Computed values

1. clean Cu(111), surface Cu atom (bonded to 9 Cu, and to C of the adsorbate; 0.1 Å above the adsorbate-free surface's top heavy atom; one of 2 alike) beside intact adsorbed C2F4, θ = 1.14 nm⁻²: PBEsol ΔSCF on r2SCAN+rVV10 geometries (remark: its lab check passed, but had no case like this) Cu 2p3/2 core-level binding energy (CLBE, Fermi-level reference, aligned to one measured peak) 932.89 eV, Cu 2p3/2 binding energy shift relative to the substrate peak 0.08 eV